Computed values

compound  case  method  remark  k_B T² d ln k_des/dT for molecular desorption at 250 °C [eV]  log10 of the first-order rate constant for molecular desorption in s⁻¹ at 150 °C  log10 of the first-order rate constant for molecular desorption in s⁻¹ at 250 °C  log10 of the first-order rate constant for molecular desorption in s⁻¹ at 350 °C
clean Cu(111)  RuO4 adsorbed on a full inhibitor layer of HCOOH (bound by HCOOH → CHO2* + ½ H2; 6.7 per nm²), supercell area of 1.48 nm²  transition-state theory on optB88-vdW//r2SCAN+rVV10  not checked against measurements; the inhibitors move aside, over an unknown barrier; with estimated vibrations  1.09  4.1  6.6  8.2